{"formula": "ScZrIrAg", "sg": "F-43m", "case": "(110) surface, 7.0 Å film", "xc": "SG4", "remark": "doubtful: it includes the strain energy of another functional's geometry", "surface energy per unit area [J/m²]": 1.51}
{"formula": "Mg2In5Bi", "sg": "Pbam", "case": "(100) surface, 16.9 Å film", "xc": "PBEsol", "remark": "doubtful: the cells may differ in a second way, such as a distortion that only some of them made, so their differences needn't come from the stated change", "surface energy per unit area [J/m²]": 0.49}
{"formula": "SrPd2GaSi", "sg": "P4/nmm", "case": "(100) surface, 6.4 Å film", "xc": "PBEsol", "surface energy per unit area [J/m²]": 1.04}
{"formula": "Mn2Rh3Si", "sg": "Cmmm", "case": "(010) surface, 18.9 Å film", "xc": "HSE06", "remark": "doubtful: it includes the strain energy of another functional's geometry", "surface energy per unit area [J/m²]": 2.02}